First-principles data

orthorhombic ordered Si1.5Ge0.5C in Pmn21 by r2SCAN-L => electronic density of states near the Fermi level (within about 0.4 eV) 0.119 states/eV per atom
monoclinic MgHf2Ni9 in C2/m, Cu at the Ni position (Cu_Ni) (site 2 of 3), 1 in 27 by r2SCAN => electronic density of states near the Fermi level (within about 0.4 eV) 0.866 states/eV per atom, electron spin polarization in an energy window around E_F -20.28 %, largest single-site spin moment (m_max) 0.304 μB
trigonal TaSn2S2Se4 in P3m1, Cl at the S position (Cl_S) (next to 3 Ta), 1 in 8 by r2SCAN+rVV10 (remark: doubtful: the average over energy may be far from the value at the Fermi level itself, and can even change the other way) => electronic density of states near the Fermi level (within about 0.4 eV) 0.198 states/eV per atom
Zr3TiN4 in I4/mmm, neutral Zr vacancy (site 1 of 2), 32-atom cell by PBEsol => electronic density of states near the Fermi level (within about 0.4 eV) 0.332 states/eV per atom